First-principles data

Compound	Symmetry	Case	Theory	Result
Ta6WMo	I4/mmm	+0.5% biaxial strain in the (110) plane	TM	average DOS within approximately ±0.2 eV of the Fermi level 1.113 states/eV per atom
Co3Pd2Fe3	P3m1	in the unit cell of Co3Pd2Ge3	HSE06 hybrid DFT	average DOS within approximately ±0.2 eV of the Fermi level 0.371 states/eV per atom; spin polarization near the Fermi level -44.68 %; max. atomic spin moment ms 3.382 μ_B